DFT results

Task: estimate the r2SCAN+rVV10 on r2SCAN geometries result for cleavage along a (111) plane doped with Zr at Ir sites in Ir in Fm-3m (3.91 Zr per nm² or 1 per 4 primitive cells of the plane, neutral cell, cut between atomic planes 2.22 Å apart) (remark: the same calculation in r2SCAN missed its lab check).
Answer: E_seg per Zr atom (bulk → relaxed cleavage surface, negative values weaken cohesion) -0.42 eV and relaxed (W_sep − W_sep,pure)/W_sep,pure -4.5 %